Calculated properties

Calculations on tetraisopropoxohafnium adsorbed on a full inhibitor layer of (dimethylamino)trimethylsilane (bound by SiMe3(NMe2) + H* → SiC3H9* + C2H7N; 2.5 per nm²), less one molecule per cell, on amorphous HfO2 surface bearing 6.7 OH groups per nm² (1.19 nm² of surface per supercell) with transition-state theory on HSE06-D3(BJ)//r²SCAN+rVV10 (remark: not checked against measurements; one patch of a glass that a learned potential made; with estimated vibrations) yield an Arrhenius Ea for molecular desorption at 250 °C of 1.30 eV, a log10 k_des (k_des in s⁻¹) for desorption of the intact molecule at 150 °C of 4.3, a log10 k_des (k_des in s⁻¹) for desorption of the intact molecule at 250 °C of 7.3 and a log10 k_des (k_des in s⁻¹) for desorption of the intact molecule at 350 °C of 9.3.